Calculations on the reaction Al(CH3)* + F* + Al(CH3)3(g) → Al(CH3)2* + AlF(CH3)2(g) at a top Al atom (originally bonded to 3 O and 3 F) on fluorinated α-Al2O3(0001) with 15.3×10¹⁴ F/cm² (1.37 nm² surface cell) with RPBE//r2SCAN+rVV10 (remark: not checked against measurements) yield a reaction energy of the ligand's uptake of 1.29 eV.
Calculations on the reaction Al(NMe2)* + F* + HNMe2(g) → Al(NMe2)2* + HF(g) at the added Al atom (originally bonded to 5 F) on α-AlF3(01-12) decorated with a single added AlF3 unit (1.92 nm² surface cell) with HSE06-D3(BJ)//r2SCAN+rVV10 (remark: not checked against measurements) yield a reaction energy of the ligand's uptake of 0.78 eV.
With r2SCAN+rVV10, we obtain for the reaction Sr* + F* + H2(g) → SrH* + HF(g) at a top Sr atom (originally bonded to 7 F) on SrF2 (111) surface (1.29 nm² surface cell) (remark: not checked against measurements) a reaction energy of the ligand's uptake of 2.52 eV.
With HSE06-D3(BJ)//r2SCAN+rVV10, we obtain for the reaction In* + F* + HI(g) → InI* + HF(g) at a top In atom (originally bonded to 6 F) on InF3 (01-12) surface (1.17 nm² surface cell) (remark: not checked against measurements) a reaction energy of the ligand's uptake of -0.82 eV.